Computed values

gas-phase reaction Ru(MeCp)2 → Ru(MeCp) + MeCp by a collision-limit estimate on r2SCAN-D4//PBE0-D3(BJ) (remark: not checked against measurements) => upper-limit estimate of log10(k<sub>∞</sub> / s⁻¹) at T = 200 °C -40.1, upper-limit estimate of log10(k<sub>∞</sub> / s⁻¹) at T = 300 °C -29.3, upper-limit estimate of log10(k<sub>∞</sub> / s⁻¹) at T = 400 °C -21.7
gas-phase reaction Ti(C5Me5)(NEt2)3 → Ti(C5Me5)(NEt2)2 + NEt2 by a collision-limit estimate on r2SCAN-D4//PBE0-D3(BJ) (remark: not checked against measurements) => upper-limit estimate of log10(k<sub>∞</sub> / s⁻¹) at T = 200 °C -3.8, upper-limit estimate of log10(k<sub>∞</sub> / s⁻¹) at T = 300 °C 0.7, upper-limit estimate of log10(k<sub>∞</sub> / s⁻¹) at T = 400 °C 3.8
gas-phase reaction RhCp(CO)(PEt3) → RhCp(PEt3) + CO by a collision-limit estimate on r2SCAN-D4//PBE0-D3(BJ) (remark: not checked against measurements; a ground state's spin is unsure) => upper-limit estimate of log10(k<sub>∞</sub> / s⁻¹) at T = 200 °C -12.7, upper-limit estimate of log10(k<sub>∞</sub> / s⁻¹) at T = 300 °C -7.3, upper-limit estimate of log10(k<sub>∞</sub> / s⁻¹) at T = 400 °C -3.6
gas-phase reaction MoO2Cl2(thf) → MoO2Cl2 + THF, thf: tetrahydrofuran by a collision-limit estimate on ωB97M(2)//PBE0-D3(BJ) (remark: not checked against measurements) => upper-limit estimate of log10(k<sub>∞</sub> / s⁻¹) at T = 200 °C 12.0
gas-phase reaction TaCl4(NEtMe) → TaCl3(NEtMe) + Cl by a collision-limit estimate on CCSD(T)//PBE0-D3(BJ) (remark: not checked against measurements) => upper-limit estimate of log10(k<sub>∞</sub> / s⁻¹) at T = 200 °C -23.2, upper-limit estimate of log10(k<sub>∞</sub> / s⁻¹) at T = 300 °C -16.3, upper-limit estimate of log10(k<sub>∞</sub> / s⁻¹) at T = 400 °C -11.4
gas-phase reaction PtI2 → PtI + I by a collision-limit estimate on ωB97M-V//PBE0-D3(BJ) (remark: not checked against measurements; spin-orbit coupling is treated only roughly; the program warned about an electronic state) => upper-limit estimate of log10(k<sub>∞</sub> / s⁻¹) at T = 200 °C -5.9, upper-limit estimate of log10(k<sub>∞</sub> / s⁻¹) at T = 300 °C -1.9, upper-limit estimate of log10(k<sub>∞</sub> / s⁻¹) at T = 400 °C 1.0
the gas-phase reaction CHCl3 → CCl3 + H by a collision-limit estimate on ωB97M-V//PBE0-D3(BJ) (remark: not checked against measurements) => upper-limit estimate of log10(k<sub>∞</sub> / s⁻¹) at T = 200 °C -26.1, upper-limit estimate of log10(k<sub>∞</sub> / s⁻¹) at T = 300 °C -18.5, upper-limit estimate of log10(k<sub>∞</sub> / s⁻¹) at T = 400 °C -13.2
gas-phase reaction PMeCl2 → PCl2 + Me by a collision-limit estimate on PBE0-D3(BJ) (remark: not checked against measurements) => upper-limit estimate of log10(k<sub>∞</sub> / s⁻¹) at T = 200 °C -13.2, upper-limit estimate of log10(k<sub>∞</sub> / s⁻¹) at T = 300 °C -7.7, upper-limit estimate of log10(k<sub>∞</sub> / s⁻¹) at T = 400 °C -3.9